DFT results

formula, symmetry, method, result
sulvanite-type Cu3TaTe4, -, r²SCAN+rVV10, frequency of the lowest Γ-point optical mode 64 cm-1; top of the phonon spectrum at Γ with the LO–TO correction applied 228 cm-1
Rb3TaO4, P213, r²SCAN+rVV10, frequency of the lowest Γ-point optical mode -52 cm-1; top of the phonon spectrum at Γ with the LO–TO correction applied 858 cm-1
LiBO2, I-42m, r²SCAN+rVV10, frequency of the lowest Γ-point optical mode 76 cm-1; top of the phonon spectrum at Γ with the LO–TO correction applied 1551 cm-1
orthorhombic K2SeS2, "Cmc21, #36", r²SCAN+rVV10, frequency of the lowest Γ-point optical mode 71 cm-1; top of the phonon spectrum at Γ with the LO–TO correction applied 378 cm-1
monoclinic PtHf2N2Br4, "C2/m, #12", r²SCAN+D4, frequency of the lowest Γ-point optical mode 18 cm-1; top of the phonon spectrum at Γ with the LO–TO correction applied 689 cm-1
rhombohedral SnP2S6, "R3, #146", r²SCAN+rVV10, frequency of the lowest Γ-point optical mode 97 cm-1; top of the phonon spectrum at Γ with the LO–TO correction applied 597 cm-1
monoclinic BiCl2F, "P21/m, #11", r²SCAN+rVV10, frequency of the lowest Γ-point optical mode 13 cm-1; top of the phonon spectrum at Γ with the LO–TO correction applied 378 cm-1; average frequency ω_avg of the polar lattice vibrations 39 cm-1
orthorhombic La3LuSe6, "Pnnm, #58", r²SCAN+rVV10, frequency of the lowest Γ-point optical mode 34 cm-1; top of the phonon spectrum at Γ with the LO–TO correction applied 238 cm-1
ScZr2O5Br, Pmmn, r²SCAN+D4, frequency of the lowest Γ-point optical mode -58 cm-1; top of the phonon spectrum at Γ with the LO–TO correction applied 719 cm-1
hexagonal Mo2Se3S, "P-6m2, #187", r²SCAN+rVV10, frequency of the lowest Γ-point optical mode 109 cm-1; top of the phonon spectrum at Γ with the LO–TO correction applied 400 cm-1
orthorhombic NaTmTi2O6, "Pmn21, #31", r²SCAN+rVV10, frequency of the lowest Γ-point optical mode 99 cm-1; top of the phonon spectrum at Γ with the LO–TO correction applied 822 cm-1
cubic AgScS2, "Fd-3m, #227", r²SCAN+rVV10, frequency of the lowest Γ-point optical mode 16 cm-1; top of the phonon spectrum at Γ with the LO–TO correction applied 354 cm-1